Computed values

We ran r2SCAN+rVV10 on MnInTiTe3 [P21/m] and found that its energy above hull (E_hull) is 68 meV per atom, its atomisation energy per atom is 3.65 eV atom⁻¹, its mass density is 6.11 g/cm³ and its spin-orbit-corrected formation energy per atom is -0.554 eV atom⁻¹. We ran DFT-r2SCAN on Cs3O(NO2) [I4cm] and found that its N-site V_zz is -11.4 ×10²¹ V/m², its EFG asymmetry parameter η at the N site is 0.27, its magnitude of C_Q(N) is 5.64 MHz and its highest nuclear quadrupole resonance frequency of nitrogen is 4.61 MHz.